Calculated properties

compound & space group & theory & result \\
\hline
Ba$_{2}$Pt$_{6}$SiSb & C2/m & r2SCAN meta-GGA & plasma frequency 3.26 eV; rms Fermi velocity 5.10 ×10⁵ m/s; resistivity times mean free path 25.4 ×10⁻¹⁶ Ω m²; lowest plasma frequency 2.51 eV; highest plasma frequency 3.63 eV; resistivity times mean free path along best axis 20.8 ×10⁻¹⁶ Ω m² \\
Sr3Ga4Si2 & C2/m & r2SCAN meta-GGA & plasma frequency 3.02 eV; rms Fermi velocity 5.45 ×10⁵ m/s; resistivity times mean free path 30.7 ×10⁻¹⁶ Ω m²; lowest plasma frequency 2.63 eV; highest plasma frequency 3.43 eV; resistivity times mean free path along best axis 23.5 ×10⁻¹⁶ Ω m² \\
dysprosium cobalt indium germanide (Dy$_{7}$Co$_{4}$InGe$_{12}$) & P4/m & r2SCAN meta-GGA & plasma frequency 2.39 eV; rms Fermi velocity 3.09 ×10⁵ m/s; resistivity times mean free path 28.3 ×10⁻¹⁶ Ω m²; lowest plasma frequency 1.56 eV; highest plasma frequency 3.49 eV; resistivity times mean free path along best axis 13.9 ×10⁻¹⁶ Ω m² \\
Ag$_{2}$ZnGa$_{3}$ intermetallic & C2/m & r2SCAN meta-GGA & plasma frequency 7.73 eV; rms Fermi velocity 11.6 ×10⁵ m/s; resistivity times mean free path 10.1 ×10⁻¹⁶ Ω m²; lowest plasma frequency 6.52 eV; highest plasma frequency 8.37 eV; resistivity times mean free path along best axis 8.70 ×10⁻¹⁶ Ω m² \\
SrMg2In & P4/nmm & r2SCAN meta-GGA & plasma frequency 4.12 eV; rms Fermi velocity 6.41 ×10⁵ m/s; resistivity times mean free path 19.8 ×10⁻¹⁶ Ω m²; lowest plasma frequency 1.70 eV; highest plasma frequency 4.90 eV; resistivity times mean free path along best axis 14.1 ×10⁻¹⁶ Ω m² \\
Pd11In5 & P2/m & r2SCAN meta-GGA & plasma frequency 3.85 eV; rms Fermi velocity 6.47 ×10⁵ m/s; resistivity times mean free path 22.5 ×10⁻¹⁶ Ω m²; lowest plasma frequency 3.60 eV; highest plasma frequency 4.26 eV; resistivity times mean free path along best axis 20.0 ×10⁻¹⁶ Ω m² \\
LaNi$_{4}$Cu intermetallic & Cmmm & r2SCAN meta-GGA & plasma frequency 3.62 eV; rms Fermi velocity 3.12 ×10⁵ m/s; resistivity times mean free path 13.2 ×10⁻¹⁶ Ω m²; lowest plasma frequency 3.01 eV; highest plasma frequency 4.11 eV; resistivity times mean free path along best axis 10.9 ×10⁻¹⁶ Ω m² \\
Hf$_{3}$MoMn$_{8}$ intermetallic & P1 & r2SCAN meta-GGA & plasma frequency 1.74 eV; rms Fermi velocity 1.54 ×10⁵ m/s; resistivity times mean free path 27.8 ×10⁻¹⁶ Ω m²; lowest plasma frequency 1.52 eV; highest plasma frequency 1.90 eV; resistivity times mean free path along best axis 24.4 ×10⁻¹⁶ Ω m² \\
Mg$_{2}$In$_{6}$Ga intermetallic & C2/m & r2SCAN meta-GGA & plasma frequency 7.29 eV; rms Fermi velocity 11.3 ×10⁵ m/s; resistivity times mean free path 11.1 ×10⁻¹⁶ Ω m²; lowest plasma frequency 6.92 eV; highest plasma frequency 7.59 eV; resistivity times mean free path along best axis 10.7 ×10⁻¹⁶ Ω m² \\
Rh$_{3}$PtGa$_{2}$ intermetallic & P2/m & r2SCAN meta-GGA & plasma frequency 4.93 eV; rms Fermi velocity 4.35 ×10⁵ m/s; resistivity times mean free path 9.63 ×10⁻¹⁶ Ω m²; lowest plasma frequency 4.09 eV; highest plasma frequency 5.89 eV; resistivity times mean free path along best axis 6.42 ×10⁻¹⁶ Ω m² \\
La$_{2}$RuPN & P4/nmm & r2SCAN meta-GGA & plasma frequency 2.42 eV; rms Fermi velocity 2.73 ×10⁵ m/s; resistivity times mean free path 24.9 ×10⁻¹⁶ Ω m²; lowest plasma frequency 2.38 eV; highest plasma frequency 2.48 eV; resistivity times mean free path along best axis 22.9 ×10⁻¹⁶ Ω m² \\
1T-Nb2CS2 & P-3m1 & r2SCAN+rVV10 & plasma frequency 3.88 eV; rms Fermi velocity 5.69 ×10⁵ m/s; resistivity times mean free path 19.7 ×10⁻¹⁶ Ω m²; lowest plasma frequency 1.13 eV; highest plasma frequency 4.69 eV; resistivity times mean free path along best axis 13.6 ×10⁻¹⁶ Ω m² \\
YCo$_{2}$Al$_{2}$ intermetallic & I4/mmm & r2SCAN meta-GGA & plasma frequency 0.69 eV; rms Fermi velocity 1.37 ×10⁵ m/s; resistivity times mean free path 161 ×10⁻¹⁶ Ω m²; lowest plasma frequency 0.31 eV; highest plasma frequency 0.81 eV; resistivity times mean free path along best axis 118 ×10⁻¹⁶ Ω m² \\
Nb8Pd & I4/mmm & r2SCAN meta-GGA & plasma frequency 5.03 eV; rms Fermi velocity 4.56 ×10⁵ m/s; resistivity times mean free path 9.63 ×10⁻¹⁶ Ω m²; lowest plasma frequency 4.61 eV; highest plasma frequency 5.77 eV; resistivity times mean free path along best axis 7.34 ×10⁻¹⁶ Ω m² \\
nickel iron chromium sulfide (NiFeCr$_{4}$S$_{8}$) & F$\bar{4}$3m & r2SCAN meta-GGA & plasma frequency 0.19 eV; rms Fermi velocity 0.85 ×10⁵ m/s; spin polarisation of current 99 % \\
NbRhAuZn intermetallic & P4mm & r2SCAN meta-GGA & plasma frequency 5.21 eV; rms Fermi velocity 6.31 ×10⁵ m/s; resistivity times mean free path 12.0 ×10⁻¹⁶ Ω m²; lowest plasma frequency 4.55 eV; highest plasma frequency 5.51 eV; resistivity times mean free path along best axis 10.1 ×10⁻¹⁶ Ω m² \\
HfZn$_{2}$Al$_{3}$ intermetallic & Cmmm & r2SCAN meta-GGA & plasma frequency 4.91 eV; rms Fermi velocity 7.78 ×10⁵ m/s; resistivity times mean free path 17.7 ×10⁻¹⁶ Ω m²; lowest plasma frequency 4.48 eV; highest plasma frequency 5.56 eV; resistivity times mean free path along best axis 15.2 ×10⁻¹⁶ Ω m² \\
Y$_{2}$Rh$_{5}$ZnGa$_{2}$ intermetallic & P4/mbm & r2SCAN meta-GGA & plasma frequency 3.83 eV; rms Fermi velocity 4.54 ×10⁵ m/s; resistivity times mean free path 15.9 ×10⁻¹⁶ Ω m²; lowest plasma frequency 3.16 eV; highest plasma frequency 4.90 eV; resistivity times mean free path along best axis 9.53 ×10⁻¹⁶ Ω m² \\
strontium platinum silver silicide (Sr$_{2}$Pt$_{4}$AgSi$_{3}$) & P$\bar{4}$m2 & r2SCAN meta-GGA & plasma frequency 4.39 eV; rms Fermi velocity 5.50 ×10⁵ m/s; resistivity times mean free path 14.9 ×10⁻¹⁶ Ω m²; lowest plasma frequency 3.15 eV; highest plasma frequency 4.89 eV; resistivity times mean free path along best axis 11.9 ×10⁻¹⁶ Ω m² \\
CoZnSn intermetallic & Cmcm & r2SCAN meta-GGA & plasma frequency 1.80 eV; rms Fermi velocity 3.00 ×10⁵ m/s; resistivity times mean free path 48.1 ×10⁻¹⁶ Ω m²; lowest plasma frequency 1.66 eV; highest plasma frequency 1.96 eV; resistivity times mean free path along best axis 43.7 ×10⁻¹⁶ Ω m² \\
Ta$_{3}$Nb$_{6}$Rh intermetallic & P2$_{1}$/m & r2SCAN meta-GGA & plasma frequency 4.36 eV; rms Fermi velocity 3.83 ×10⁵ m/s; resistivity times mean free path 10.7 ×10⁻¹⁶ Ω m²; lowest plasma frequency 4.14 eV; highest plasma frequency 4.69 eV; resistivity times mean free path along best axis 9.63 ×10⁻¹⁶ Ω m² \\
Sc$_{4}$MgPdCu$_{2}$ intermetallic & R$\bar{3}$m & r2SCAN meta-GGA & plasma frequency 3.80 eV; rms Fermi velocity 3.85 ×10⁵ m/s; resistivity times mean free path 13.9 ×10⁻¹⁶ Ω m²; lowest plasma frequency 3.25 eV; highest plasma frequency 4.05 eV; resistivity times mean free path along best axis 12.4 ×10⁻¹⁶ Ω m² \\
Sc2Rh2O7 & Fd-3m & r2SCAN meta-GGA & plasma frequency 1.51 eV; rms Fermi velocity 1.88 ×10⁵ m/s; resistivity times mean free path 42.2 ×10⁻¹⁶ Ω m²; spin polarisation of current -100 % \\
Ca3Au3Sn & C2/m & r2SCAN meta-GGA & plasma frequency 3.24 eV; rms Fermi velocity 4.78 ×10⁵ m/s; resistivity times mean free path 24.5 ×10⁻¹⁶ Ω m²; lowest plasma frequency 2.02 eV; highest plasma frequency 3.83 eV; resistivity times mean free path along best axis 16.5 ×10⁻¹⁶ Ω m² \\